First-principles data

TM run on VZr2B4 (Immm, no. 71) finished: average volume per atom = 11 Å³/atom
r2SCAN run on RhSrKH6 (F-43m, no. 216) finished: average volume per atom = 13 Å³/atom
r2SCAN run on ordered Cs0.5Na0.5H (R3m, no. 160) finished: average volume per atom = 22 Å³/atom
PBEsol+D4 run on H3SBr (R3m), -3% uniaxial strain along [1-100] finished: average volume per atom = 14 Å³/atom
SCAN+rVV10 run on CdZnLi2Rb2Se4 (C222, no. 21) finished: average volume per atom = 25 Å³/atom
HISS run on GaIn3Sc4Sr4 (I4mm, no. 107) finished: average volume per atom = 32 Å³/atom
OFR2 run on Pt8B3C (P4/mmm) finished: average volume per atom = 13 Å³/atom
r2SCAN run on ordered Cd0.25Zn0.75O (P-4m2, no. 115), -0.5% [001] uniaxial strain finished: average volume per atom = 13 Å³/atom
optB88-vdW run on Ge4S2Se5Te (P3m1) finished: average volume per atom = 24 Å³/atom
vdW-DF3-opt1 run on Zr2GeAsTe2 (P-4m2, no. 115) finished: average volume per atom = 22 Å³/atom
r2SCAN run on GaBaSi (Pmmm, no. 47) finished: average volume per atom = 27 Å³/atom
PBEsol run on Si2GeGa (Cm, no. 8) finished: average volume per atom = 19 Å³/atom